ordered Ga0.5Al1.5O3 (R-3, no. 148), +3% [0001] uniaxial strain; CHGNet 0.3.0 (machine-learned potential); average volume per atom: 9.9 Å³/atom